With DFT-r2SCAN, we obtain for HfZr3C2N2 (space group Cmmm) (remark: doubtful: it includes the strain energy of another functional's geometry) an energy of mixing from HfZr3N4 and HfZr3C4 in the Cmmm structure of -51.56 meV/atom.

With DFT-PBEsol, we obtain for the Y2Sc2Si3 (11-20) surface (space group P-6m2) (film 9.4 angstroms in thickness) a work function of 3.7 eV.

Calculations on the (111) surface of L12 MnPt3 (space group Pm-3m) (4.4 Å film) with DFT-PBE yield a work function of 5.1 eV.

Calculations on the Cd5SeTe4 (11-20) surface (space group R3m) (film 6.9 angstroms in thickness) with DFT-PBE yield an electron affinity of 3.9 eV.